Calculated properties

We ran r2SCAN on CaNaO₆TaTi in Pc and found that its electron DOS mass m_de is 1.7 m_0, its 300 K effective density of conduction-band states N_C is 5.5e+19 cm⁻³, its E_CB2 − E_CB1 is 0.00 eV, its hole effective mass m_p* is 5.2 m_0, its density of states effective mass of holes is 13 m_0 and its valence band effective density of states N_v at 300 K is 1.2e+21 cm⁻³.
When CH₆BeCl₃P in Pc is calculated with r2SCAN+rVV10, the electron DOS mass m_de is 0.92 m_0, the 300 K effective density of conduction-band states N_C is 2.2e+19 cm⁻³, the E_CB2 − E_CB1 is 0.02 eV, the hole effective mass m_p* is 21 m_0, the density of states effective mass of holes is 15 m_0 and the valence band effective density of states N_v at 300 K is 1.5e+21 cm⁻³.
When O₁₂Re₂Tm₅ in C2/m is calculated with r2SCAN, the electron DOS mass m_de is 1.8 m_0, the 300 K effective density of conduction-band states N_C is 6.2e+19 cm⁻³, the energy separation to the next conduction band of the same spin is 1.03 eV, the exchange splitting between the conduction band minima of the two spin channels is 0.18 eV, the hole effective mass m_p* is 1.5 m_0 and the density of states effective mass of holes is 5.2 m_0.
We ran r2SCAN+U on Ba2Co(BO3)2 in C2/m and found that its electron DOS mass m_de is 30 m_0, its 300 K effective density of conduction-band states N_C is 4.1e+21 cm⁻³, its energy separation to the next conduction band of the same spin is 0.94 eV, its hole effective mass m_p* is 5.1 m_0, its density of states effective mass of holes is 7.8 m_0 and its valence band effective density of states N_v at 300 K is 5.4e+20 cm⁻³.